Calculated properties

| Crystal | Symmetry | Method | Density [g/cm³] | Energy above competing phases [meV/atom] | Cohesive energy [eV/atom] | States at Fermi level [per eV per atom] |
|---|---|---|---|---|---|---|
| Mn4Ni7Sn6 | Im-3m | r²SCAN | 8.25 | 132 | 3.91 | 0.35 |